Simulation summary

Y₅IrZn₄ intermetallic (P4/mmm) by PBEsol -> incompressibility 77 GPa
WRu₃ intermetallic (I4/mmm), (100) facet, 7.6 Å thin film by r2SCAN -> surface energy σ 3.27 J/m2
Mg₂Cd₃STe₄ (Imm2) by HSE06 -> lattice parameter along the a axis 4.514 Å, unit-cell edge length b 22.59 Å, unit-cell parameter c 6.326 Å, calculated density 4.779 g cm⁻³, average nearest-neighbor distance ⟨dNN⟩ 2.684 Å, closest atom–atom distance 2.457 Å
LaCoGe₂ (lanthanum cobalt germanide), thin (001)-oriented layer, roughly 8 Å in thickness, outermost Co sites occupied by Fe by PBEsol -> E_vac − EF 3.87 eV
Rb₂KCu₃AsP (R3m) by HSE06 -> Voigt–Reuss–Hill shear modulus 7.74 GPa, Young's modulus (Voigt–Reuss–Hill average) 20.83 GPa, energy of mixing ΔE_mix (reference states: Rb₂KCu₃As₂ and Rb₂KCu₃P₂, both in space group R-3m) 0.090 meV atom⁻¹, ν_VRH 0.346, aggregate compressional wave velocity VP 2.881 km s⁻¹, aggregate shear-wave velocity VS 1.399 km s⁻¹
LaCo₄Al intermetallic (P-6m2), substitutional Zn on the Al site (Zn_Al), on 1 of 6 sublattice sites by PET-OMat-S (machine-learned potential) -> substitutional energy 0.55 eV
MoReS₃Te (Pmn2₁), isolated sheet, 1L nanosheet by HSE06+D3(BJ) (remark: doubtful: the differences between the cells may be largely numerical noise or rounding) -> density of states within about 0.2 eV of the Fermi energy 0.466 states/eV per atom
Ba₂CaScTi₂O₉ (P-3m1) by HSE06 (remark: doubtful: the cell and its end members may not have kept one structure) -> energy of mixing ΔE_mix (reference states: Ba₃ScTi₂O₉ and Ca₃ScTi₂O₉, both in space group P-3m1) 13.17 meV atom⁻¹
Se₂S (P2₁) by r2SCAN+D3(BJ) -> lattice parameter along the a axis 4.116 Å, unit-cell edge length b 8.276 Å, unit-cell parameter c 4.760 Å
ZrRh₅In₄ intermetallic (P4/mmm), (110) facet, 6.9 Å thin film by HSE06 -> calculated electronic band gap 0.00 eV
Ca₅Ag₄Zn intermetallic, thin (101)-oriented layer, film thickness ~7 Å, {510}-oriented with respect to the parent cubic axes, Cu in place of the outermost Ag by r2SCAN -> E_vac − EF 3.16 eV
Pb4SnSe5 (C2/m), (100) surface, 12.4 Å film by LDA -> valence band maximum below the vacuum level 4.82 eV